First-principles data

Compound, Case, Functional, Smallest-magnitude principal component of the carbon-13 HFC tensor [MHz], ¹³C hyperfine tensor eigenvalue with the second-largest absolute value [MHz], ¹³C hyperfine principal value A_zz (largest in magnitude) [MHz], Core contribution to A_iso(¹³C) [MHz]
4H-silicon carbide, "Ti interstitial (Ti_i), 4H polytype, charge +1, spin 3/2, about C3v symmetry, nucleus: C with 4 Si at 1.84 to 1.98 Å and 1 Ti at 2.12 Å, 2.12 Å from the atom with the most spin, mean of 3 alike", HSE06 hybrid DFT, -0.60, -1.39, -4.71, -3.57